{"compound": "tetragonal Mg3AuAg2(101)", "space_group": "P4/mmm, no. 123", "system": "film 9.3 angstroms in thickness", "method": "r2SCAN+rVV10", "remark": "doubtful: it includes the strain energy of another functional's geometry", "γ_surf [J/m^2]": 1.29}
{"compound": "YScCS", "space_group": "R3m", "system": "(11-20) surface, 3.6 Å film", "method": "MACE-MPA-0 (machine-learned potential)", "γ_surf [J/m^2]": 1.22}
{"compound": "tetragonal LiAg3Cl4(100)", "space_group": "I-42m, no. 121", "system": "film 8.7 angstroms in thickness", "method": "DFT (r2SCAN)", "γ_surf [J/m^2]": 0.31}
{"compound": "VW", "space_group": "Cmmm", "system": "(100) surface, 10.7 Å film", "method": "DFT-PBEsol", "γ_surf [J/m^2]": 3.80}
{"compound": "monoclinic ZnSb2(001)", "space_group": "P21/c, no. 14", "system": "film 8.6 angstroms in thickness", "method": "DFT-PBEsol", "γ_surf [J/m^2]": 0.43}
{"compound": "Sc3Zn4Al2", "space_group": "C2/m", "system": "(010) surface, 8.6 Å film", "method": "hybrid DFT (HSE06)", "remark": "doubtful: it includes the strain energy of another functional's geometry", "γ_surf [J/m^2]": 1.52}
{"compound": "trigonal Mn2PtNi9(0001)", "space_group": "P-3m1, no. 164", "system": "film 12.3 angstroms in thickness", "method": "SevenNet-0 (machine-learned potential)", "γ_surf [J/m^2]": 1.39}
{"compound": "tetragonal LaPd2Ga2(100)", "space_group": "P4/nmm, no. 129", "system": "film 4.4 angstroms in thickness", "method": "DFT-PBEsol", "γ_surf [J/m^2]": 1.20}
{"compound": "monoclinic Ag2Al(010)", "space_group": "Cm, no. 8", "system": "film 5.8 angstroms in thickness", "method": "PET-MAD-S 1.6 (machine-learned potential)", "γ_surf [J/m^2]": 1.06}
{"compound": "Mg2FeGa3", "space_group": "Cmcm", "system": "(110) surface, 9.0 Å film", "method": "PET-OMat-S (machine-learned potential)", "γ_surf [J/m^2]": 0.73}
{"compound": "tetragonal Mg2CdZnO4(100)", "space_group": "I-42m, no. 121", "system": "film 11.8 angstroms in thickness", "method": "r2SCAN+D3(BJ)-ATM", "γ_surf [J/m^2]": 2.72}
{"compound": "GaAl3N2P2", "space_group": "P3m1", "system": "(11-20) surface, 8.7 Å film", "method": "hybrid DFT (HSE06)", "remark": "doubtful: it includes the strain energy of another functional's geometry", "γ_surf [J/m^2]": 0.39}
{"compound": "orthorhombic HfAu5(010)", "space_group": "Cmmm, no. 65", "system": "film 6.0 angstroms in thickness", "method": "MS-PBEl", "remark": "doubtful: it includes the strain energy of another functional's geometry", "γ_surf [J/m^2]": 0.99}
{"compound": "tetragonal Cd2OSe(110)", "space_group": "I-42d, no. 122", "system": "film 5.9 angstroms in thickness", "method": "hybrid DFT (HSE06)", "γ_surf [J/m^2]": 0.45}
{"compound": "CsNaZnS2", "space_group": "C2/c", "system": "(100) surface, 10.0 Å film", "method": "SCAN", "remark": "doubtful: it includes the strain energy of another functional's geometry", "γ_surf [J/m^2]": 0.54}
{"compound": "tetragonal Ta4GeSi(101)", "space_group": "P4/mcc, no. 124", "system": "film 5.9 angstroms in thickness", "method": "rev-vdW-DF2", "remark": "doubtful: it includes the strain energy of another functional's geometry", "γ_surf [J/m^2]": 2.60}